DFT results

r2SCAN meta-GGA gives CdHg4S5 (I-4) a cell volume per atom of 26 Å³/atom.
DFT (PBEsol) predicts that GaSeO (P1, No. 1) (remark: doubtful: the k-mesh, or the interpolation on it, may be too coarse) has a unit-cell parameter a of 3.132 Å, a unit-cell edge length b of 5.279 Å and a unit-cell parameter c of 6.040 Å.
DFT (PBEsol) gives Ba3ZrTi2O9 (Amm2, No. 38) (-1% biaxial strain in the (001) plane) a conduction-band effective mass of 0.60 m_0.
DFT (PBEsol) gives CsTlIn2Cl4 (P2/m, No. 10) a θ_D from elastic constants of 126.9 K.
HSE06 hybrid DFT gives In2Ga2ZnCuO8 (Pm, No. 6) (+1% uniaxial strain along [010]) a largest local magnetic moment (spin contribution) of 0.773 Bohr magnetons.
DFT (PBEsol) gives SnGe11Si2 (R3m) a formation energy per atom of 0.0 eV/atom.
BEEF-vdW gives Cu3InSe6 (Cmmm) a calculated band gap of 0.0 eV.
DFT-LDA predicts that W5Mo7 (P2/m, No. 10) (-2% biaxial strain in the (001) plane) (remark: doubtful) has an electronic density of states near the Fermi level (within about 0.4 eV) of 0.576 states/eV per atom.
r2SCAN meta-GGA gives NiAuIn (Imma, No. 74) (-0.8% uniaxial strain along [010]) an electronic density of states near the Fermi level (within about 0.2 eV) of 0.448 states/eV per atom, a strain energy E_s of 0.313 meV per atom and an axial stress under uniaxial loading (tensile positive) of -0.559 GPa.
r2SCAN meta-GGA predicts that CsRbNiI5 (Imm2, No. 44) has a conduction-band effective mass of 1.41 m_0.
BEEF-vdW gives C13H17Br2N5O2Pt (P-1, No. 2) (remark: doubtful) a directionally averaged hole effective mass (harmonic mean) of 1.394 m_0.
HISS gives C6H8N10O10 (P-1, No. 2) a calculated direct band gap of 3.974 eV.
rVV10 gives MoNbS4 (Pmmn, No. 59) (on the lattice of MoReS4) an electronic density of states near the Fermi level (within about 0.4 eV) of 0.555 states/eV per atom, a Voigt–Reuss–Hill shear modulus of 29.11 GPa, a Young's modulus E in the Hill approximation of 75.84 GPa and a ν_VRH of 0.302.
DFT (PBEsol) predicts that Mg4Pt3Zn (P4/mmm, No. 123) has a cell volume per atom of 16 Å³/atom.
PBEsol+DMFT predicts that MgNdNi2P2 (P-3m1) has a largest long-lived d-shell local moment in the paramagnetic state of 0.068 Bohr magnetons, a max. d-shell μ_inst of 0.942 Bohr magnetons and an effective mass enhancement of 1.205.
HSE06 hybrid DFT gives Fe3Si (Fm-3m, No. 225) (-2.4% uniaxial strain along [001]) (remark: doubtful) a strain energy E_s of -40.79 meV per atom and an axial stress under uniaxial loading (tensile positive) of 9.960 GPa.